neutral Si–N bond hydrolysis in Si(NH₂)₃–N(CH₃)SiH₃ (SiCN cluster model) in water, associative pathway in pure water, 3 extra explicit H2O; PBE0-D3(BJ)/SMD//B3LYP-D4 (remark: this method missed its lab check); Gibbs free energy of the third intermediate (adduct) relative to the separated reactants at 25 °C: 3.9 kJ/mol; ΔG(separated reactants → adduct Int4) at 25 °C: 28.7 kJ/mol; ΔG(TS5, Si-N breaking) at 25 °C relative to separated reactants: 34.6 kJ/mol